formula & space group & system & functional & remark & result \\
\hline
cubic OsSi & #221 & stoichiometric crystal & RPBE + transition-state theory with r2SCAN vibrations & the same calculation in r2SCAN missed its lab check on diffusion in compounds; a lower path may exist & Arrhenius activation energy at 300 °C of the net-transport (not tracer) diffusivity of Si 2.85 eV; log10 of the net-transport (not tracer) diffusivity of Si in cm²/s at 100 °C -39.4; log10 of the net-transport (not tracer) diffusivity of Si in cm²/s at 300 °C -26.0; log10 of the net-transport (not tracer) diffusivity of Si in cm²/s at 400 °C -22.3 \\
ZrSi2 & Cmcm & 0.2 at.% excess Zr & RPBE + transition-state theory with r2SCAN vibrations & the same calculation in r2SCAN missed its lab check on diffusion in compounds; a lower path may exist & Arrhenius activation energy at 300 °C of the net-transport (not tracer) diffusivity of Si (along c) 0.34 eV; log10 of the net-transport (not tracer) diffusivity of Si in cm²/s at 100 °C (along c) -9.4; log10 of the net-transport (not tracer) diffusivity of Si in cm²/s at 300 °C (along c) -7.8; log10 of the net-transport (not tracer) diffusivity of Si in cm²/s at 400 °C (along c) -7.4 \\
orthorhombic HfSi$_2$ & #63 & 0.2 at.% excess Hf & r2SCAN + transition-state theory with r2SCAN vibrations & this method missed its lab check on diffusion in compounds; a lower path may exist & Arrhenius activation energy at 300 °C of the net-transport (not tracer) diffusivity of Si (along a) 1.55 eV; log10 of the net-transport (not tracer) diffusivity of Si in cm²/s at 100 °C (along a) -24.3; log10 of the net-transport (not tracer) diffusivity of Si in cm²/s at 300 °C (along a) -17.0; log10 of the net-transport (not tracer) diffusivity of Si in cm²/s at 400 °C (along a) -14.9; prefactor of the net-transport (not tracer) diffusivity of Si (along a) 0.0005 cm²/s; activation volume of the net-transport (not tracer) diffusivity of Si (along a) 0.12 atomic volumes \\